DFT results

r2SCAN+U gives FrFeVF6 in #74 an E_hull of 0.0 meV per atom, a volumetric mass density of 5.01 g/cm^3 and a formation energy with SOC of -3.002 eV atom⁻¹.
r2SCAN+rVV10 gives RbTl2NpCl8 in P2/m a spin polarisation of the current of 99 %.
r²SCAN predicts that Mg2Cr3TiS8 in #166 has an elastic constant C11 of 140 GPa, an elastic constant C12 of 63.5 GPa, an elastic constant C13 of 56.5 GPa, an elastic constant C33 of 147 GPa, an elastic constant C44 of 22.7 GPa and an elastic constant C14 of 10.4 GPa.
r²SCAN predicts that BaAl2Si2 in #139 has an interband ε_2 at 3 eV of 19 and an interband ε_2 at 5 eV of 5.9.
r²SCAN predicts that YPt3B in #11 has a calculated band gap in the presence of spin-orbit coupling of 0.00 eV.
r²SCAN predicts that SrLaGa4 in #71 has a 5d orbital population per La atom (occupied states) of 1.9, a mean energy of the filled lanthanum 5d states measured from the Fermi level of -1.86 eV, a 4f orbital population per La atom (occupied states) of 0.1, a mean energy of the filled lanthanum 4f states measured from the Fermi level of -1.34 eV, a 4s orbital population per Ga atom (occupied states) of 1.0 and a mean energy of the filled gallium 4s states measured from the Fermi level of -6.58 eV.
r²SCAN gives RbNaGeF6 in P312 an average Bader volume of Rb of 27.4 Å^3, an average Bader volume of Na of 8.3 Å^3, an average Bader volume of Ge of 5.5 Å^3 and an average Bader volume of F of 16.7 Å^3.
r2SCAN+U shifted to the HSE06 gap gives LiV(PO4)F in P-1 a refractive index at 589 nm for light polarized along c of 1.64, a RI at 589 nm (vibration direction 37° from b) of 1.74 and a principal refractive index at 589 nm (52° from a) of 1.77.